At the LAK level, tetragonal tristrontium aluminate in I4/mmm, No. 139 (biaxial ε∥ = -1.2%, (100) plane) shows an average electron effective mass of 0.65 m₀.
According to mTASK, monoclinic Sb4S2Se3Te in Pm, No. 6 has an average electron effective mass of 0.40 m₀.
According to SCAN, trigonal Ga2Al2PAs3 in P3m1, No. 156 (+1% [0001] uniaxial strain) has an average electron effective mass of 0.32 m₀.
According to rev-vdW-DF2, triclinic C3H6Cl6Si3 in P-1, No. 2 (remark: doubtful) has an average electron effective mass of 3.17 m₀.
According to r2SCAN+SOC, rhombohedral InGaAl5N7 in R3m, No. 160 has an average electron effective mass of 0.36 m₀.
At the rev-vdW-DF2 level, rhombohedral MoH3F3 in R3m, No. 160 (under an applied pressure of 4 GPa) shows an average electron effective mass of 2.56 m₀.
According to DFT-PBEsol, NaBiTi2O6 in R3 (-1.2% biaxial strain in the (0001) plane) has an average electron effective mass of 1.38 m₀.
According to TASK, rhombohedral NaNCO in R3m, No. 160 (biaxial ε∥ = -2.4%, (0001) plane) has an average electron effective mass of 0.66 m₀.
According to DFT-r2SCAN, NaCuH2S2 in Pm (remark: doubtful) has an average electron effective mass of 0.36 m₀.
According to DFT-PBEsol, tetragonal RbLiZnTe2 in I-4m2, No. 119 (lattice fixed to that of KLiZnTe2) has an average electron effective mass of 0.17 m₀.
According to DFT-PBEsol, 2H-LiTaS2 in P6_3/mmc, No. 194 (-1.5% [1-100] uniaxial strain) (remark: doubtful) has an average electron effective mass of 0.45 m₀.
According to DFT-r2SCAN, hexagonal Pb4Nb2O9 in P6_3/m, No. 176 (remark: doubtful) has an average electron effective mass of 8.48 m₀.